Computed values

1. Ru2Ni3Al5 (Cmmm), (100) surface, 6.1 Å film: HISS E_vac − EF 4.7 eV
2. Bi2In3Ba (C2/m), (110) slab, t_film = 5.3 Å: PBEsol density of states within about 0.2 eV of the Fermi energy 0.367 states/eV per atom
3. PtYSi2 (P21/m), Pt_Si^0 (3-fold site), relative to the pure elements, supercell of 32 atoms: r2SCAN formation energy -0.9 eV
4. L12 GaFe3: r2SCAN+rVV10 density of states within about 0.4 eV of the Fermi energy 0.436 states/eV per atom, degree of spin polarisation around EF -45.73 %, largest on-site spin moment 2.582 μ_B [lab value: GaFe3 (Fm-3m): ordered moment = 2.18 μB (for Fe, 298 K, site D)]
5. InAl6Sb7 (R3m), Ga substituting for In, 1 in 4: r2SCAN+D3(BJ)-ATM ΔE_sub -0.1 eV
6. Cd2CuP2O8 (P-1), (001) surface, 19.5 Å film: PBEsol ionization energy 6.3 eV
7. HfTiN2 (I41/amd): r2SCAN+rVV10 density of states within about 0.2 eV of the Fermi energy 0.373 states/eV per atom
8. Pd5CuAl6 (P2/m): PBEsol a 4.278 Å, unit-cell edge length b 6.049 Å, unit-cell parameter c 6.766 Å
9. Al2ScN3 (P-6m2), Co_Al (site 1 of 3), 1/12 substitution: r2SCAN+rVV10 total spin moment ms of the cell 2 μ_B, largest on-site spin moment 1.661 μ_B
10. ordered Hf0.5Ti0.5Br3 (P-31m), Hf_i^0, relative to the pure elements, supercell of 24 atoms: rVV10 (remark: doubtful) formation energy 2.1 eV
11. W5Ta4 (I4/mmm), (101) slab, t_film = 6.1 Å: HSE06 (remark: doubtful: it includes the strain energy of another functional's geometry) surface formation energy 3.7 J/m2
12. Ca2AgInSe4 (I-42m): PBEsol C44 2.74 GPa, highest zone-center phonon frequency of the computed cell 220.7 cm-1, isotropic Poisson ratio (VRH) 0.450, isotropic aggregate VP 3.378 km s⁻¹, transverse sound velocity vt of the polycrystalline aggregate 1.020 km s⁻¹, elastic-constant Debye temperature TD 110.4 K
13. ordered Cs0.4Li0.6I (C2/m), (010) slab, t_film = 4.7 Å: r2SCAN ionization energy 6.4 eV
14. PtFe2Ta (I-4m2), (100) slab, t_film = 7.4 Å: PBEsol E_vac − EF 4.6 eV
15. InRhHf4 (P4/mmm), (110) slab, t_film = 4.6 Å: PBEsol density of states within about 0.2 eV of the Fermi energy 1.125 states/eV per atom
16. Ga4Au3La2Mg (P-4m2), V_Ga^0 (site 3 of 3), cell size N_atoms = 30: HSEsol density of states within about 0.4 eV of the Fermi energy 0.419 states/eV per atom